First-principles data

Within r²SCAN, Re$_{10}$Ga$_{11}$Si$_9$ (#1) is found to have an average volume per atom of 14 Å³ per atom.